DFT-r2SCAN run on strontium scandate (space group Cmcm), calculated at 300 K finished: phonon thermal conductivity along the a axis = 11 W m-1 K-1, lattice contribution to the b-axis thermal conductivity = 6.9 W m-1 K-1, lattice thermal conductivity along the c axis = 7.9 W m-1 K-1
r2SCAN+rVV10 run on rubidium magnesium telluride (Rb2MgTe2) (space group Ibam), calculated at 300 K finished: phonon thermal conductivity along the a axis = 0.66 W m-1 K-1, lattice contribution to the b-axis thermal conductivity = 0.54 W m-1 K-1, lattice thermal conductivity along the c axis = 1.2 W m-1 K-1
DFT-r2SCAN run on o-hafnia (space group Pca21), calculated at 300 K finished: phonon thermal conductivity along the a axis = 10 W m-1 K-1, lattice contribution to the b-axis thermal conductivity = 10 W m-1 K-1, lattice thermal conductivity along the c axis = 12 W m-1 K-1 [expt.: HfO2 (monoclinic, P21/c): thermal conductivity 1.14 W/(m K); HfO2 (phase not stated): thermal conductivity 1.1 W/(m K) (298 K)]
r2SCAN+rVV10 run on ordered GeSe0.5S0.5 (space group P21/m), calculated at 600 K finished: phonon thermal conductivity along the a axis = 1.5 W m-1 K-1, lattice contribution to the b-axis thermal conductivity = 4.0 W m-1 K-1, lattice thermal conductivity along the c axis = 0.65 W m-1 K-1
r2SCAN+rVV10 run on magnesium telluride (space group P42/mnm), calculated at 300 K finished: lattice thermal conductivity = 4.4 W m-1 K-1, isotopically pure lattice thermal conductivity = 4.5 W m-1 K-1, lattice thermal conductivity at a crystallite size of 100 nm = 3.0 W m-1 K-1, phonon thermal diffusivity Dph = 3.9 mm²/s, volumetric specific heat at constant volume = 1.12 MJ/(m³ K), heat-capacity-weighted anharmonic linewidth (% of frequency) = 1.5
DFT-r2SCAN run on chalcopyrite magnesium silicon arsenide, calculated at 600 K finished: phonon thermal conductivity along the a axis = 9.2 W m-1 K-1, lattice contribution to the b-axis thermal conductivity = 9.2 W m-1 K-1, lattice thermal conductivity along the c axis = 9.4 W m-1 K-1
r2SCAN+U run on MoSiP3O11 (space group R-3c), calculated at 600 K finished: phonon thermal conductivity along the a axis = 2.2 W m-1 K-1, lattice contribution to the b-axis thermal conductivity = 2.2 W m-1 K-1, lattice thermal conductivity along the c axis = 2.4 W m-1 K-1
r2SCAN+rVV10 run on Sc2Te3 (space group Immm), at 300 K finished: phonon thermal conductivity along the a axis = 6.6 W m-1 K-1, lattice contribution to the b-axis thermal conductivity = 6.3 W m-1 K-1, lattice thermal conductivity along the c axis = 3.0 W m-1 K-1
r2SCAN+U run on Ba3CaFe2O9 (space group P63/mmc), at 300 K finished: lattice thermal conductivity = 2.6 W m-1 K-1, isotopically pure lattice thermal conductivity = 2.7 W m-1 K-1, lattice thermal conductivity at a crystallite size of 100 nm = 2.1 W m-1 K-1, phonon thermal diffusivity Dph = 1.1 mm²/s, volumetric specific heat at constant volume = 2.42 MJ/(m³ K), heat-capacity-weighted anharmonic linewidth (% of frequency) = 2.0
r2SCAN+U run on strontium iron ruthenium oxide (SrFeRuO6) (space group P312), calculated at 600 K finished: lattice thermal conductivity = 3.6 W m-1 K-1, isotopically pure lattice thermal conductivity = 3.6 W m-1 K-1, lattice thermal conductivity at a crystallite size of 100 nm = 3.0 W m-1 K-1, phonon thermal diffusivity Dph = 1.2 mm²/s, volumetric specific heat at constant volume = 2.92 MJ/(m³ K), heat-capacity-weighted anharmonic linewidth (% of frequency) = 2.9
DFT-r2SCAN run on KSi2N3 (space group Cmc21), calculated at 300 K finished: lattice thermal conductivity = 44 W m-1 K-1, isotopically pure lattice thermal conductivity = 45 W m-1 K-1, lattice thermal conductivity at a crystallite size of 100 nm = 19 W m-1 K-1, phonon thermal diffusivity Dph = 19 mm²/s, volumetric specific heat at constant volume = 2.30 MJ/(m³ K), heat-capacity-weighted anharmonic linewidth (% of frequency) = 0.38
DFT-r2SCAN run on silver zinc indium fluoride (AgZnInF6) (space group P-31c), calculated at 300 K finished: lattice thermal conductivity = 1.3 W m-1 K-1, isotopically pure lattice thermal conductivity = 1.3 W m-1 K-1, lattice thermal conductivity at a crystallite size of 100 nm = 1.2 W m-1 K-1, phonon thermal diffusivity Dph = 0.53 mm²/s, volumetric specific heat at constant volume = 2.49 MJ/(m³ K), heat-capacity-weighted anharmonic linewidth (% of frequency) = 5.9